First-principles data

alpha-quartz SiO2 (P3221), vacancy of O, charge -1, spin 1/2, about C1 symmetry, nucleus: O with 2 Si at 1.58 to 1.70 Å, 1.7 Å from the atom with the most spin by PBEsol on HSE06 geometries (remark: a lower, rearranged state exists) → isotropic hyperfine interaction with the oxygen-17 nucleus -110 MHz, ¹⁷O axial hyperfine parameter b with A∥ = a + 2b -9.03 MHz, ¹⁷O quadrupolar coupling constant C_Q -4.82 MHz, atomic spin population (Voronoi partitioning) 0.079 electrons
monoclinic HfO2 (No. 14), substitutional Co on the Hf site, charge 0, spin 5/2, about C1 symmetry, nucleus: O with 1 Co at 1.85 Å and 2 Hf at 2.09 to 2.16 Å, 1.85 Å from the atom with the most spin by PBEsol on HSE06 geometries (remark: a lower, rearranged state exists) → isotropic hyperfine interaction with the oxygen-17 nucleus -15.5 MHz, ¹⁷O axial hyperfine parameter b with A∥ = a + 2b 3.43 MHz, ¹⁷O quadrupolar coupling constant C_Q -1.39 MHz, atomic spin population (Voronoi partitioning) 0.393 electrons
HfZrO4 (No. 7), pair made of an O-site vacancy and a Zr-site vacancy, polar orthorhombic phase, Hf and Zr in alternate (001) planes, charge -1, spin 1/2, on the O site with 1 Hf and 2 Zr at a mean 2.11 Å, about C1 symmetry, nucleus: O with 2 Hf at 2.09 Å, 1 O at 2.21 Å and 1 Zr at 2.73 Å, with the most spin by DD-PBE0 on HSE06 geometries (remark: this charge is never the stable one) → isotropic hyperfine interaction with the oxygen-17 nucleus -39.7 MHz, ¹⁷O axial hyperfine parameter b with A∥ = a + 2b -107 MHz, ¹⁷O quadrupolar coupling constant C_Q -11.1 MHz, atomic spin population (Voronoi partitioning) 0.686 electrons
α-Al2O3, pair made of substitutional C on the Al site and an Al-site vacancy, charge 0, spin 1, about C1 symmetry, nucleus: O with 3 Al at 1.87 to 1.94 Å, 5.09 Å from the atom with the most spin by r2SCAN on HSE06 geometries (remark: the ground state is unsure; in a test radical the isotropic part was over 25% off the all-electron value) → isotropic hyperfine interaction with the oxygen-17 nucleus -43.8 MHz, ¹⁷O axial hyperfine parameter b with A∥ = a + 2b -53.2 MHz